Task: estimate the HISS result for the self-trapped-hole peroxide state (q = +2) in low-density amorphous InGaZnO4 (ρ = 4.75 g/cm³) (on atoms within a few Å of an O site at the top of the valence band, originally bonded to Zn at 1.85 Å, Zn at 1.91 Å, In at 2.08 Å) (remark: a learned potential made the glass; not checked against measurements, and a related check on crystals missed; one site in one model; includes a lasting rearrangement of the glass).
Answer: Ec − ε(+2/0) 2.48 eV and ε(+2/0) − Ev 1.12 eV